Simulation summary

| crystal | case | method | remark | quadrupole coupling C_Q of ¹⁷O [MHz] | field-gradient asymmetry η |
|---|---|---|---|---|---|
| amorphous InGaZnO4 generated with a cooling rate of 3 K/ps | O atom (bonded to 1 In, 1 Ga and 1 Zn; to 1 In, 2 Ga and 1 Zn without the defect; 1.93 Å from the defect) at an O vacancy (charge +2; the missing O was bonded to 1 Ga and 2 Zn; nearest metals Ga at 2.0 Å, Zn at 2.1 Å, Zn at 2.7 Å, Ga at 3.1 Å and Ga at 3.1 Å) | r²SCAN | such values missed their lab check; a learned potential made the glass; the structure isn't a minimum in HSE06; includes a lasting rearrangement of the glass; the sign means little, as η is near 1 | -4.16 | 0.97 |